Computed values

Q: What does HSE06 hybrid DFT give for the vacancy–tin complex (v$_\text{Si}$–Sn$_\text{Si}$) in Si (in its lowest form at each charge) (remark: the spin is unsure)?
A: The transition level above the valence band top at a hydrostatic volume change of -1.5% (+1/0) is 0.190 eV, the transition level above the valence band top at a hydrostatic volume change of +1.5% (+1/0) is 0.206 eV, the transition level above the valence band top at -2% biaxial strain in the (001) plane in the most favourable orientation (+1/0) is 0.149 eV, the transition level above the valence band top at +2% biaxial strain in the (001) plane in the most favourable orientation (+1/0) is 0.078 eV, the transition level above the valence band top at -1% strain under uniaxial stress along [110] in the most favourable orientation (+1/0) is 0.120 eV and the transition level above the valence band top at +1% strain under uniaxial stress along [110] in the most favourable orientation (+1/0) is 0.180 eV.

Task: estimate the HSE06 hybrid DFT result for the silicon–silicon complex (Si$_\text{Hf}$–Si$_\text{Hf}$) in o-HfO$_2$ (space group Pca2$_1$) (in its lowest form at each charge) (remark: its two charges lie on unlike sites or axes; not checked against measurements).
Answer: transition level above the valence band top at a hydrostatic volume change of -1.5% (0/-2) 4.721 eV, transition level above the valence band top at a hydrostatic volume change of +1.5% (0/-2) 4.343 eV, transition level above the valence band top at -2% biaxial strain in the (001) plane (0/-2) 4.741 eV, transition level above the valence band top at +2% biaxial strain in the (001) plane (0/-2) 4.415 eV, transition level above the valence band top at -1% strain under uniaxial stress along [100] (0/-2) 4.499 eV and transition level above the valence band top at +1% strain under uniaxial stress along [100] (0/-2) 4.562 eV

Task: estimate the HSE06 hybrid DFT result for a boron self-interstitial in cubic BN (space group F$\bar{4}$3m) (in its lowest form at each charge) (remark: not checked against measurements).
Answer: transition level above the valence band top at a hydrostatic volume change of -1.5% (+3/+1) 2.165 eV, transition level above the valence band top at a hydrostatic volume change of +1.5% (+3/+1) 2.058 eV, transition level above the valence band top at -2% biaxial strain in the (001) plane in the most favourable orientation (+3/+1) 1.875 eV, transition level above the valence band top at +2% biaxial strain in the (001) plane in the most favourable orientation (+3/+1) 1.694 eV, transition level above the valence band top at -1% strain under uniaxial stress along [110] in the most favourable orientation (+3/+1) 2.026 eV and transition level above the valence band top at +1% strain under uniaxial stress along [110] in the most favourable orientation (+3/+1) 1.996 eV

Q: What does HSE06 hybrid DFT give for the oxygen–fluorine complex (O$_\text{i}$–F$_\text{C}$) in 4H-SiC (in its lowest form at each charge) (remark: not checked against measurements)?
A: The transition level above the valence band top at a hydrostatic volume change of -1.5% (+1/0) is 2.792 eV, the transition level above the valence band top at a hydrostatic volume change of +1.5% (+1/0) is 2.760 eV, the transition level above the valence band top at -2% biaxial strain in the (001) plane (+1/0) is 2.869 eV, the transition level above the valence band top at +2% biaxial strain in the (001) plane (+1/0) is 2.544 eV, the transition level above the valence band top at -1% strain under uniaxial stress along [100] in the most favourable orientation (+1/0) is 2.802 eV and the transition level above the valence band top at +1% strain under uniaxial stress along [100] in the most favourable orientation (+1/0) is 2.745 eV.

Task: estimate the HSE06 hybrid DFT result for a manganese-on-titanium substitution in anatase TiO$_2$ (in its lowest form at each charge) (remark: the supercell may bias an open shell's anisotropy; a doubtful electronic state; not checked against measurements).
Answer: transition level above the valence band top at a hydrostatic volume change of -1.5% (0/-1) 2.481 eV and transition level above the valence band top at -1% strain under uniaxial stress along [100] (0/-1) 2.410 eV

Task: estimate the HSE06 hybrid DFT result for a phosphorus-on-gallium substitution in GaAs (in its lowest form at each charge) (remark: the same atoms are lower as another defect).
Answer: transition level above the valence band top at a hydrostatic volume change of -1.5% (+1/0) 0.884 eV, transition level above the valence band top at a hydrostatic volume change of +1.5% (+1/0) 0.931 eV, transition level above the valence band top at -2% biaxial strain in the (001) plane in the most favourable orientation (+1/0) 0.790 eV, transition level above the valence band top at +2% biaxial strain in the (001) plane in the most favourable orientation (+1/0) 0.805 eV, transition level above the valence band top at -1% strain under uniaxial stress along [110] in the most favourable orientation (+1/0) 0.822 eV and transition level above the valence band top at +1% strain under uniaxial stress along [110] in the most favourable orientation (+1/0) 0.867 eV

Task: estimate the HSE06 hybrid DFT result for the vacancy–aluminum complex (v$_\text{O}$–Al$_\text{Si}$) in α-quartz SiO$_2$ (in its lowest form at each charge) (remark: its two charges lie on unlike sites or axes; not checked against measurements).
Answer: transition level above the valence band top at a hydrostatic volume change of -1.5% (+1/-1) 3.932 eV, transition level above the valence band top at a hydrostatic volume change of +1.5% (+1/-1) 3.932 eV, transition level above the valence band top at -2% biaxial strain in the (001) plane (+1/-1) 3.948 eV, transition level above the valence band top at +2% biaxial strain in the (001) plane (+1/-1) 3.924 eV, transition level above the valence band top at -1% strain under uniaxial stress along [100] in the most favourable orientation (+1/-1) 3.935 eV and transition level above the valence band top at +1% strain under uniaxial stress along [100] in the most favourable orientation (+1/-1) 3.915 eV

Q: What does HSE06 hybrid DFT give for Ti on Si's site in beta-Si3N4 (space group P63/m) (in its lowest form at each charge) (remark: the supercell may bias an open shell's anisotropy; not checked against measurements)?
A: The transition level above the valence band top at a hydrostatic volume change of -1.5% (-1/-2) is 5.444 eV, the transition level above the valence band top at a hydrostatic volume change of +1.5% (-1/-2) is 5.348 eV, the transition level above the valence band top at +2% biaxial strain in the (001) plane (-1/-2) is 5.290 eV, the transition level above the valence band top at -1% strain under uniaxial stress along [100] in the most favourable orientation (-1/-2) is 5.373 eV and the transition level above the valence band top at +1% strain under uniaxial stress along [100] in the most favourable orientation (-1/-2) is 5.331 eV.

Task: estimate the HSE06 hybrid DFT result for the vacancy–phosphorus complex (v$_\text{O}$–P$_\text{Si}$) in tetragonal HfSiO$_4$ (space group I4$_1$/amd) (in its lowest form at each charge) (remark: not checked against measurements).
Answer: transition level above the valence band top at a hydrostatic volume change of -1.5% (+1/-1) 5.817 eV, transition level above the valence band top at a hydrostatic volume change of +1.5% (+1/-1) 5.702 eV, transition level above the valence band top at -2% biaxial strain in the (001) plane (+1/-1) 5.797 eV, transition level above the valence band top at -1% strain under uniaxial stress along [100] in the most favourable orientation (+1/-1) 5.776 eV and transition level above the valence band top at +1% strain under uniaxial stress along [100] in the most favourable orientation (+1/-1) 5.757 eV

Task: estimate the HSE06 hybrid DFT result for a molybdenum-on-aluminum substitution in AlN (in its lowest form at each charge) (remark: the spin is unsure; not checked against measurements).
Answer: transition level above the valence band top at a hydrostatic volume change of -1.5% (0/-1) 4.416 eV, transition level above the valence band top at a hydrostatic volume change of +1.5% (0/-1) 4.265 eV, transition level above the valence band top at -2% biaxial strain in the (001) plane (0/-1) 4.532 eV, transition level above the valence band top at +2% biaxial strain in the (001) plane (0/-1) 4.015 eV, transition level above the valence band top at -1% strain under uniaxial stress along [100] in the most favourable orientation (0/-1) 4.393 eV and transition level above the valence band top at +1% strain under uniaxial stress along [100] in the most favourable orientation (0/-1) 4.289 eV

Q: What does HSE06 hybrid DFT give for the vacancy–silicon complex (v$_\text{O}$–Si$_\text{Y}$) in cubic Y$_2$O$_3$ (space group Ia$\bar{3}$) (in its lowest form at each charge) (remark: the supercell may bias an open shell's anisotropy; not checked against measurements)?
A: The transition level above the valence band top at a hydrostatic volume change of -1.5% (+3/+2) is 3.318 eV, the transition level above the valence band top at a hydrostatic volume change of +1.5% (+3/+2) is 3.420 eV, the transition level above the valence band top at -2% biaxial strain in the (001) plane in the most favourable orientation (+3/+2) is 3.255 eV, the transition level above the valence band top at +2% biaxial strain in the (001) plane in the most favourable orientation (+3/+2) is 3.384 eV, the transition level above the valence band top at -1% strain under uniaxial stress along [110] in the most favourable orientation (+3/+2) is 3.385 eV and the transition level above the valence band top at +1% strain under uniaxial stress along [110] in the most favourable orientation (+3/+2) is 3.404 eV.

Q: What does HSE06 hybrid DFT give for a nickel interstitial in α-Al$_2$O$_3$ (in its lowest form at each charge) (remark: the supercell may bias an open shell's anisotropy; not checked against measurements)?
A: The transition level above the valence band top at a hydrostatic volume change of -1.5% (+2/+1) is 4.454 eV, the transition level above the valence band top at a hydrostatic volume change of +1.5% (+2/+1) is 4.498 eV, the transition level above the valence band top at -2% biaxial strain in the (001) plane (+2/+1) is 4.477 eV, the transition level above the valence band top at +2% biaxial strain in the (001) plane (+2/+1) is 4.229 eV, the transition level above the valence band top at -1% strain under uniaxial stress along [100] in the most favourable orientation (+2/+1) is 4.461 eV and the transition level above the valence band top at +1% strain under uniaxial stress along [100] in the most favourable orientation (+2/+1) is 4.408 eV.

Task: estimate the HSE06 hybrid DFT result for the vacancy–carbon complex (v$_\text{O}$–C$_\text{O}$) in monoclinic HfZrO$_4$ (space group Pc) (an ordered alloy, in its lowest form at each charge) (remark: its two charges lie on unlike sites or axes; not checked against measurements).
Answer: transition level above the valence band top at a hydrostatic volume change of -1.5% (+2/0) 2.967 eV, transition level above the valence band top at a hydrostatic volume change of +1.5% (+2/0) 2.960 eV, transition level above the valence band top at -2% biaxial strain in the (001) plane (+2/0) 2.888 eV, transition level above the valence band top at +2% biaxial strain in the (001) plane (+2/0) 3.035 eV, transition level above the valence band top at -1% strain under uniaxial stress along [100] (+2/0) 2.910 eV and transition level above the valence band top at +1% strain under uniaxial stress along [100] (+2/0) 3.009 eV

Q: What does HSE06 hybrid DFT give for substitutional chromium in Ge (in its lowest form at each charge)?
A: The transition level above the valence band top at a hydrostatic volume change of -1.5% (0/-1) is 0.391 eV, the transition level above the valence band top at a hydrostatic volume change of +1.5% (0/-1) is 0.384 eV, the transition level above the valence band top at -2% biaxial strain in the (001) plane in the most favourable orientation (0/-1) is 0.151 eV, the transition level above the valence band top at +2% biaxial strain in the (001) plane in the most favourable orientation (0/-1) is 0.131 eV, the transition level above the valence band top at -1% strain under uniaxial stress along [110] in the most favourable orientation (0/-1) is 0.294 eV and the transition level above the valence band top at +1% strain under uniaxial stress along [110] in the most favourable orientation (0/-1) is 0.279 eV.

Q: What does HSE06 hybrid DFT give for the vacancy–vacancy complex (v$_\text{Zn}$–v$_\text{Zn}$) in zinc blende ZnS (in its lowest form at each charge) (remark: the pair may not be bound; not checked against measurements)?
A: The transition level above the valence band top at a hydrostatic volume change of -1.5% (-2/-3) is 2.110 eV, the transition level above the valence band top at a hydrostatic volume change of +1.5% (-2/-3) is 2.160 eV, the transition level above the valence band top at -2% biaxial strain in the (001) plane in the most favourable orientation (-2/-3) is 2.157 eV, the transition level above the valence band top at +2% biaxial strain in the (001) plane in the most favourable orientation (-2/-3) is 2.117 eV, the transition level above the valence band top at -1% strain under uniaxial stress along [110] in the most favourable orientation (-2/-3) is 2.129 eV and the transition level above the valence band top at +1% strain under uniaxial stress along [110] in the most favourable orientation (-2/-3) is 2.129 eV.

Q: What does HSE06 hybrid DFT give for a scandium-on-indium substitution in c-In$_2$O$_3$ (in its lowest form at each charge) (remark: the supercell may bias an open shell's anisotropy; not checked against measurements)?
A: The transition level above the valence band top at a hydrostatic volume change of -1.5% (+1/0) is 0.130 eV, the transition level above the valence band top at a hydrostatic volume change of +1.5% (+1/0) is 0.196 eV, the transition level above the valence band top at -2% biaxial strain in the (001) plane in the most favourable orientation (+1/0) is 0.197 eV, the transition level above the valence band top at -1% strain under uniaxial stress along [110] in the most favourable orientation (+1/0) is 0.179 eV and the transition level above the valence band top at +1% strain under uniaxial stress along [110] in the most favourable orientation (+1/0) is 0.177 eV.

Task: estimate the HSE06 hybrid DFT result for a copper-on-gallium substitution in GaP (in its lowest form at each charge) (remark: not checked against measurements).
Answer: transition level above the valence band top at a hydrostatic volume change of -1.5% (0/-1) 0.280 eV, transition level above the valence band top at a hydrostatic volume change of +1.5% (0/-1) 0.284 eV, transition level above the valence band top at -2% biaxial strain in the (001) plane in the most favourable orientation (0/-1) 0.277 eV, transition level above the valence band top at +2% biaxial strain in the (001) plane in the most favourable orientation (0/-1) 0.096 eV, transition level above the valence band top at -1% strain under uniaxial stress along [110] in the most favourable orientation (0/-1) 0.199 eV and transition level above the valence band top at +1% strain under uniaxial stress along [110] in the most favourable orientation (0/-1) 0.267 eV

Task: estimate the HSE06 hybrid DFT result for an antimony-on-silicon substitution in sinoite (Si$_2$N$_2$O) (in its lowest form at each charge) (remark: the supercell may bias an open shell's anisotropy; not checked against measurements).
Answer: transition level above the valence band top at a hydrostatic volume change of -1.5% (+1/0) 3.222 eV, transition level above the valence band top at a hydrostatic volume change of +1.5% (+1/0) 3.120 eV, transition level above the valence band top at -2% biaxial strain in the (001) plane (+1/0) 3.389 eV, transition level above the valence band top at +2% biaxial strain in the (001) plane (+1/0) 3.046 eV, transition level above the valence band top at -1% strain under uniaxial stress along [100] (+1/0) 3.238 eV and transition level above the valence band top at +1% strain under uniaxial stress along [100] (+1/0) 3.087 eV

Task: estimate the HSE06 hybrid DFT result for Al on C's site next to interstitial H in C (space group Fd-3m) (in its lowest form at each charge) (remark: the pair may not be bound).
Answer: transition level above the valence band top at a hydrostatic volume change of -1.5% (0/-1) 4.651 eV, transition level above the valence band top at a hydrostatic volume change of +1.5% (0/-1) 4.400 eV, transition level above the valence band top at -2% biaxial strain in the (001) plane in the most favourable orientation (0/-1) 4.586 eV, transition level above the valence band top at +2% biaxial strain in the (001) plane in the most favourable orientation (0/-1) 3.935 eV, transition level above the valence band top at -1% strain under uniaxial stress along [110] in the most favourable orientation (0/-1) 4.561 eV and transition level above the valence band top at +1% strain under uniaxial stress along [110] in the most favourable orientation (0/-1) 4.305 eV

Q: What does HSE06 hybrid DFT give for the hydrogen–vacancy complex (H$_\text{i}$–v$_\text{As}$) in CuAu-I ordered InGaAs$_2$ (an ordered alloy, in its lowest form at each charge) (remark: not checked against measurements)?
A: The transition level above the valence band top at a hydrostatic volume change of -1.5% (+2/0) is 0.288 eV, the transition level above the valence band top at a hydrostatic volume change of +1.5% (+2/0) is 0.398 eV, the transition level above the valence band top at -2% biaxial strain in the (001) plane (+2/0) is 0.147 eV, the transition level above the valence band top at +2% biaxial strain in the (001) plane (+2/0) is 0.476 eV, the transition level above the valence band top at -1% strain under uniaxial stress along [100] of the tetragonal cell in the most favourable orientation (+2/0) is 0.253 eV and the transition level above the valence band top at +1% strain under uniaxial stress along [100] of the tetragonal cell in the most favourable orientation (+2/0) is 0.344 eV.

Task: estimate the HSE06 hybrid DFT result for the oxygen–oxygen complex (O$_\text{i}$–O$_\text{i}$) in monoclinic Ga$_2$O$_3$ (in its lowest form at each charge) (remark: not checked against measurements).
Answer: transition level above the valence band top at a hydrostatic volume change of -1.5% (+2/0) 1.367 eV, transition level above the valence band top at a hydrostatic volume change of +1.5% (+2/0) 1.327 eV, transition level above the valence band top at -2% biaxial strain in the (001) plane (+2/0) 1.187 eV, transition level above the valence band top at +2% biaxial strain in the (001) plane (+2/0) 1.410 eV, transition level above the valence band top at -1% strain under uniaxial stress along [100] (+2/0) 1.323 eV and transition level above the valence band top at +1% strain under uniaxial stress along [100] (+2/0) 1.369 eV

Task: estimate the HSE06 hybrid DFT result for O on N's site next to a vacancy of N in wurtzite GaN (space group P63mc) (in its lowest form at each charge) (remark: the pair may not be bound; its two charges lie on unlike sites or axes; not checked against measurements).
Answer: transition level above the valence band top at a hydrostatic volume change of -1.5% (+2/+1) 2.455 eV, transition level above the valence band top at a hydrostatic volume change of +1.5% (+2/+1) 2.506 eV, transition level above the valence band top at -2% biaxial strain in the (001) plane (+2/+1) 2.254 eV, transition level above the valence band top at +2% biaxial strain in the (001) plane (+2/+1) 2.444 eV, transition level above the valence band top at -1% strain under uniaxial stress along [100] in the most favourable orientation (+2/+1) 2.398 eV and transition level above the valence band top at +1% strain under uniaxial stress along [100] in the most favourable orientation (+2/+1) 2.460 eV

Task: estimate the HSE06 hybrid DFT result for the nitrogen–fluorine complex (N$_\text{O}$–F$_\text{O}$) in rutile SnO$_2$ (in its lowest form at each charge) (remark: the supercell may bias an open shell's anisotropy; not checked against measurements).
Answer: transition level above the valence band top at a hydrostatic volume change of -1.5% (+1/0) 1.897 eV, transition level above the valence band top at a hydrostatic volume change of +1.5% (+1/0) 1.901 eV, transition level above the valence band top at -2% biaxial strain in the (001) plane (+1/0) 1.917 eV, transition level above the valence band top at +2% biaxial strain in the (001) plane (+1/0) 1.883 eV, transition level above the valence band top at -1% strain under uniaxial stress along [100] (+1/0) 1.904 eV and transition level above the valence band top at +1% strain under uniaxial stress along [100] (+1/0) 1.900 eV

Q: What does HSE06 hybrid DFT give for the vacancy–vacancy complex (v$_\text{Zn}$–v$_\text{O}$) in monoclinic InGaZnO$_4$ (space group P2/m) (with its cations ordered, in its lowest form at each charge) (remark: the supercell may bias an open shell's anisotropy; a charge isn't stable at this strain; not checked against measurements)?
A: The transition level above the valence band top at a hydrostatic volume change of -1.5% (+1/0) is 0.545 eV, the transition level above the valence band top at a hydrostatic volume change of +1.5% (+1/0) is 0.588 eV, the transition level above the valence band top at -2% biaxial strain in the (001) plane (+1/0) is 0.564 eV, the transition level above the valence band top at +2% biaxial strain in the (001) plane (+1/0) is 0.550 eV, the transition level above the valence band top at -1% strain under uniaxial stress along [100] (+1/0) is 0.566 eV and the transition level above the valence band top at +1% strain under uniaxial stress along [100] (+1/0) is 0.567 eV.